{"compound": "GaIn₂P₂As", "space_group": "Immm", "system": "at a pressure of 15 GPa", "method": "r2SCAN meta-GGA", "volume [Å³/atom]": 17.6}
{"compound": "SnZnSe2", "system": "sheet", "method": "DFT-LDA", "remark": "doubtful", "electron affinity [eV]": 4.37}
{"compound": "PdPt₆Fe", "space_group": "Pmm2", "system": "in the unit cell of FeCo₆Pd", "method": "DFT (PBEsol)", "density of states within about 0.2 eV of the Fermi level [states/eV per atom]": 1.094, "spin polarisation near the Fermi level [%]": -2.05, "largest spin moment on one atom [μB]": 2.590}
{"compound": "Ni₂ZrSb", "space_group": "P6₃/mmc", "method": "HSE12", "theoretical band gap [eV]": 0.00}
{"compound": "YLa₃Mg₂O₈", "space_group": "Amm2", "method": "MACE-MPA-0 (machine-learned potential)", "formation energy [eV/atom]": -3.28}
{"compound": "O1-NiO₂", "space_group": "P3̄m1", "system": "uniaxial strain ε = -1.5% along [0001]", "method": "optB86b-vdW", "remark": "doubtful: it relaxed to a cell whose proportions differ from the given one's by over 8%", "theoretical band gap [eV]": 0.70}
{"compound": "Co2Pt3Ni2", "space_group": "R3m", "method": "MACE-MPA-0 (machine-learned potential)", "elastic constant C44 [GPa]": 65.61, "Poisson's ratio (Hill average)": 0.332, "longitudinal speed of sound in a polycrystal [km/s]": 4.756, "transverse speed of sound in a polycrystal [km/s]": 2.388, "elastic Debye temperature [K]": 335.5}
{"compound": "SrCaCu2As2", "space_group": "P-3m1", "system": "+1.5% uniaxial strain along [0001]", "method": "PET-OMAD-S (machine-learned potential)", "energy relative to the unstrained cell [meV/atom]": 1.014, "uniaxial stress, positive in tension [GPa]": 1.056}